Computed values

Ge–Si bond oxidation in GeH2(SiH3)-SiH3 (SiGe cluster model) by aqueous H2O2, 4 extra explicit H2O, [etchant] = 1 M, multistep oxidation pathway
functional: ωB97M-V/SMD//B3LYP-D4
remark: this method missed its lab check; the change with temperature is unreliable; ωB97M-V's barriers for Ge and SiGe are far above those from measured etch rates
Gibbs energy barrier at 80 °C (largest rise from the reactants or any minimum reached first): 130.5 kJ/mol
log10 of the Eyring rate per bond in s⁻¹ (80 °C, 1 mol/L of etchant): -6.4

Si-O bond breaking by HF in the water-solvated Si(CH3)(OH)2-OSiH3 cluster model of a low-permittivity organosilicate, with 6 extra explicit water molecules and 1 M etchant, via an associative route
functional: ωB97M-V/SMD//B3LYP-D4
remark: this method missed its lab check; the change with temperature is unreliable
Gibbs energy barrier at 80 °C (largest rise from the reactants or any minimum reached first): 74.0 kJ/mol
log10 of the Eyring rate per bond in s⁻¹ (80 °C, 1 mol/L of etchant): 1.9

aqueous-phase OH⁻ attack cleaving the B–O linkage of a B(OH)2-OSi(OH)3 cluster representing borosilicate glass, etchant at 1 mol/L, no additional explicit waters, associative path
functional: ωB97M-V/SMD//B3LYP-D4
remark: this method missed its lab check; the change with temperature is unreliable; with so few waters the barrier may be far off
Gibbs energy barrier at 80 °C (largest rise from the reactants or any minimum reached first): 53.4 kJ/mol
log10 of the Eyring rate per bond in s⁻¹ (80 °C, 1 mol/L of etchant): 5.0

aqueous cleavage of the Ge-Si bond of GeH2-Si on an edge of a ten-atom cage cut from silicon and capped with H, as on a (100) face, with Si elsewhere (a cluster model of SiGe) by water, +3 explicit H2O, pure H2O, direct, no adduct
functional: ωB97M-V/SMD//B3LYP-D4
remark: this method missed its lab check; the change with temperature is unreliable; rough, as its top isn't a saddle; ωB97M-V's barriers for Ge and SiGe are far above those from measured etch rates
Gibbs energy barrier at 80 °C (largest rise from the reactants or any minimum reached first): 181.3 kJ/mol
log10 of the Eyring rate per bond in s⁻¹ (80 °C, in pure water): -14.0
Gibbs energy barrier at 160 °C (largest rise from the reactants or any minimum reached first): 194.0 kJ/mol
log10 of the Eyring rate per bond in s⁻¹ (160 °C, in pure water): -10.4

Si–N bond-breaking reaction between H2F3⁻ and a cluster mimicking silicon nitride (Si(NH2)(OH)2-NHSiH3) under aqueous conditions, with 3 extra explicit water molecules and 1 M etchant, via an associative route
functional: ωB97M-V/SMD//B3LYP-D4
remark: this method missed its lab check; the change with temperature is unreliable; probably overstates the barrier, as another protonated group would leave first; ωB97M-V's Si-N barriers are far below those from measured etch rates
Gibbs energy barrier at 80 °C (largest rise from the reactants or any minimum reached first): 41.5 kJ/mol
log10 of the Eyring rate per bond in s⁻¹ (80 °C, 1 mol/L of etchant): 6.7

hydrolysis of the Si–Si bond in the SiGe cluster model Si(OH)3-Si(GeH3)3 in aqueous solution, +3 explicit H2O, pure H2O, direct, no adduct
functional: ωB97M-V/SMD//B3LYP-D4
remark: this method missed its lab check; the change with temperature is unreliable
Gibbs energy barrier at 80 °C (largest rise from the reactants or any minimum reached first): 93.4 kJ/mol
log10 of the Eyring rate per bond in s⁻¹ (80 °C, in pure water): -0.9
Gibbs energy barrier at 160 °C (largest rise from the reactants or any minimum reached first): 107.9 kJ/mol
log10 of the Eyring rate per bond in s⁻¹ (160 °C, in pure water): -0.1

the aqueous cleavage of the Ti-N bond of Ti(OH)3-NHTi(OH)3 (a cluster model of the oxidised surface of a nitride of Ti) by oxalic acid, 3 further explicit waters, etchant at 1 mol/L, a path on which the metal first binds the new group
functional: ωB97M-V/SMD//B3LYP-D4
remark: this method missed its lab check; the change with temperature is unreliable; the metal has fewer neighbors than in many solids, so may react far more easily than its film; the metal may hold too few waters; ωB97M-V's barriers on metals are below measured ones; forms with a further bridge, which can be much lower, were left out
Gibbs energy barrier at 80 °C (largest rise from the reactants or any minimum reached first): 33.6 kJ/mol
log10 of the Eyring rate per bond in s⁻¹ (80 °C, 1 mol/L of etchant): 7.9

aqueous oxidation of the Si-Si bond of Si(OH)3-SiH2BH3⁻ (a cluster model of boron-doped silicon) by peracetic acid, 3 extra explicit H2O, [etchant] = 1 M, multistep oxidation pathway
functional: ωB97M-V/SMD//B3LYP-D4
remark: this method missed its lab check; the change with temperature is unreliable
Gibbs energy barrier at 80 °C (largest rise from the reactants or any minimum reached first): 102.4 kJ/mol
log10 of the Eyring rate per bond in s⁻¹ (80 °C, 1 mol/L of etchant): -2.3

HF-mediated Ga–O bond scission in the Ga2O3 model cluster GaF2(H2O)-OGa(OH)2(H2O) in water, microsolvated by 3 extra waters, 1 mol/L etchant, metal binds the entering ligand first
functional: ωB97M-V/SMD//B3LYP-D4
remark: this method missed its lab check; the change with temperature is unreliable; the metal has fewer neighbors than in many solids, so may react far more easily than its film; the metal may hold too few waters; ωB97M-V's barriers on metals are below measured ones; forms with a further bridge, which can be much lower, were left out
Gibbs energy barrier at 80 °C (largest rise from the reactants or any minimum reached first): 45.4 kJ/mol
log10 of the Eyring rate per bond in s⁻¹ (80 °C, 1 mol/L of etchant): 6.2

H3O⁺-assisted cleavage of the Ge-F bond of Ge(OH)3-F by HF in aqueous solution, 3 more waters included explicitly, 1 mol dm⁻³ etchant with its components already associated, proceeds associatively
functional: ωB97M-V/SMD//B3LYP-D4
remark: this method missed its lab check; the change with temperature is unreliable
Gibbs energy barrier at 80 °C (largest rise from the reactants or any minimum reached first, even off the path): 43.9 kJ/mol
log10 of the Eyring rate per bond in s⁻¹ (80 °C, 1 mol/L of preassociated etchant): 6.4

oxidation of the Si-Si bond in the silicon cluster model Si(OH)3-Si(SiH3)3 by H2O2 in aqueous solution, 3 extra explicit H2O, [etchant] = 1 M, multistep oxidation pathway
functional: ωB97M-V/SMD//B3LYP-D4
remark: this method missed its lab check; the change with temperature is unreliable
Gibbs energy barrier at 80 °C (largest rise from the reactants or any minimum reached first): 105.4 kJ/mol
log10 of the Eyring rate per bond in s⁻¹ (80 °C, 1 mol/L of etchant): -2.7

the aqueous oxidation of the Ga-Sb bond of GaCl2(H2O)-SbH2 (a cluster model of GaSb) by Br2, 3 further explicit waters, etchant at 1 mol/L, multistep oxidation
functional: ωB97M-V/SMD//B3LYP-D4
remark: this method missed its lab check; the change with temperature is unreliable; a deeper minimum may come first, from which it would be higher; rough, as its top isn't a saddle; the metal has fewer neighbors than in many solids, so may react far more easily than its film; the metal may hold too few waters; ωB97M-V's barriers on metals are below measured ones
Gibbs energy barrier at 80 °C (largest rise from the reactants or any minimum reached first): 18.2 kJ/mol
log10 of the Eyring rate per bond in s⁻¹ (80 °C, 1 mol/L of etchant): 10.2

the aqueous oxidation of the In-As bond of In(OH)2(H2O)-AsH2 (a cluster model of InAs) by Br2, 3 further explicit waters, etchant at 1 mol/L, multistep oxidation
functional: ωB97M-V/SMD//B3LYP-D4
remark: this method missed its lab check; the change with temperature is unreliable; rough, as its top isn't a saddle; the metal has fewer neighbors than in many solids, so may react far more easily than its film; the metal may hold too few waters; ωB97M-V's barriers on metals are below measured ones
Gibbs energy barrier at 80 °C (largest rise from the reactants or any minimum reached first): 16.7 kJ/mol
log10 of the Eyring rate per bond in s⁻¹ (80 °C, 1 mol/L of etchant): 10.4

water-phase oxidation of Si-H in the SiGe model cluster SiH(GeH3)2-H by H2O2 with the F⁻ anion, 1 mol dm⁻³ preassociated etchant, 3 further water molecules treated explicitly, oxidation in more than one elementary step
functional: ωB97M-V/SMD//B3LYP-D4
remark: this method missed its lab check; the change with temperature is unreliable
Gibbs energy barrier at 80 °C (largest rise from the reactants or any minimum reached first): 141.4 kJ/mol
log10 of the Eyring rate per bond in s⁻¹ (80 °C, 1 mol/L of preassociated etchant): -8.0

the aqueous cleavage of the Si-Si bond of Si(OH)2-Si on an edge of a ten-atom cage cut from silicon and capped with H, as on a (100) face (a cluster model of silicon) by NH2O⁻, 3 further explicit waters, etchant at 1 mol/L, associative path
functional: ωB97M-V/SMD//B3LYP-D4
remark: this method missed its lab check; the change with temperature is unreliable
Gibbs energy barrier at 80 °C (largest rise from the reactants or any minimum reached first): 45.2 kJ/mol
log10 of the Eyring rate per bond in s⁻¹ (80 °C, 1 mol/L of etchant): 6.2

Si–Si bond oxidation in SiH(SiH3)F-SiH3 (Si cluster model) by aqueous HO2⁻, 3 extra explicit H2O, [etchant] = 1 M, multistep oxidation pathway
functional: ωB97M-V/SMD//B3LYP-D4
remark: this method missed its lab check; the change with temperature is unreliable; another of the molecules may react from a side branch more easily
Gibbs energy barrier at 80 °C (largest rise from the reactants or any minimum reached first): 33.6 kJ/mol